Simulation summary

At the HSE12s level, the (110) surface of Ba2IrAuGe [P4/nmm] (4.3 Å film) shows a theoretical band-gap energy of 0.00 eV.
At the HSE06 level, SrMgGa [Pnma] shows a theoretical band-gap energy of 0.00 eV.
According to PBEsol, MgZn2P2 [C2/m] has a theoretical band-gap energy of 0.46 eV.
According to rev-vdW-DF2, a (100)-oriented tetragonal scandium germanide Sc2Ge surface [P4/nmm] (10.1 Å slab) has a theoretical band-gap energy of 0.00 eV.
At the HSE06 level, monoclinic hafnium zirconium manganese silicide HfZrMnSi2 [C2/m] shows a theoretical band-gap energy of 0.00 eV.
At the r²SCAN+rVV10 level, a (010)-oriented triclinic VCsSSe2 surface [P-1] (19.7 Å slab) shows a theoretical band-gap energy of 0.45 eV.
At the PBEsol+U+SOC level, a (10-10)-oriented trigonal lithium praseodymium antimonide Li3PrSb2 surface [P-3m1] (3.9 Å slab) shows a theoretical band-gap energy of 0.00 eV.
At the HISS level, a (110)-oriented L21 SnPd2Hf surface (6.9 Å slab) shows a theoretical band-gap energy of 0.00 eV.
At the mTASK level, an atomically thin sheet of monoclinic Ga4In2Te5Se [Cm] (1 monolayer) shows a theoretical band-gap energy of 2.35 eV.
At the HISS level, a (10-10) thin film of Na3Sr3Sb2Bi (~14 Å thick, indexed on the ordered crystal's axes, outermost Sr replaced by Ca) shows a theoretical band-gap energy of 1.18 eV.
At the r2SCAN level, tetragonal Ti-Pd-Zn compound TiPd3Zn4 [P4/mmm] shows a theoretical band-gap energy of 0.00 eV.
At the rev-vdW-DF2 level, an atomically thin sheet of monoclinic niobium tungsten sulfide NbW4S10 [Cm] (1 monolayer) shows a theoretical band-gap energy of 0.00 eV.
According to r²SCAN+SOC, the (010) surface of CaRhZn [Pnma] (4.4 Å film) has a theoretical band-gap energy of 0.00 eV.
At the HSE06 level, orthorhombic Ir-Co-Ni-Al compound Ir2Co3NiAl2 [Pmmm] shows a theoretical band-gap energy of 0.00 eV.
At the PBEsol level, a (001)-oriented orthorhombic barium nickel germanide BaNiGe surface [Cmce] (15.4 Å slab) shows a theoretical band-gap energy of 0.00 eV.
According to HSE06, Bi2S2Se [Immm] has a theoretical band-gap energy of 1.22 eV.
According to PBEsol, BaMgSe2O8 [R-3] has a theoretical band-gap energy of 3.59 eV.
At the N12-SX level, a (110)-oriented cubic cesium chromium fluoride Cs2CrF6 surface [Fm-3m] (12.6 Å slab) shows a theoretical band-gap energy of 2.96 eV.
At the HSE12 level, a (100)-oriented tetragonal SnRhIrLaP surface [P4/nmm] (6.2 Å slab) shows a theoretical band-gap energy of 0.00 eV.
At the HSE06 level, the (001) surface of PdNi4S8 [F-43m] (14.2 Å film) shows a theoretical band-gap energy of 0.00 eV.
According to vdW-DF-cx, an atomically thin sheet of rhombohedral barium lead iodide BaPbI [R-3m] (2 monolayers) has a theoretical band-gap energy of 0.00 eV.
According to r2SCAN, tetragonal strontium ruthenium phosphide SrRuP [P4/nmm] has a theoretical band-gap energy of 0.00 eV.
According to r²SCAN+SOC, the (010) surface of ScTa2Ru [Immm] (9.0 Å film) has a theoretical band-gap energy of 0.00 eV.
According to HSE12s, a (010)-oriented orthorhombic Al2GaCuIr2Ti3 surface [Amm2] (6.2 Å slab) has a theoretical band-gap energy of 0.00 eV.